sulvanite-type Cu3TaSe4 (space group P-43m), temperature: 900, bands: hse06, carriers: electrons, doping: 19 by AMSET without the carriers' screening of phonons (r²SCAN's bands fitted to HSE06's, with spin-orbit coupling) -> Fröhlich scattering rate for electrons in the pristine material at 900 K 36.8 per ps, S (AMSET, ne = 10¹⁹ cm⁻³, T = 900 K) -550 μV/K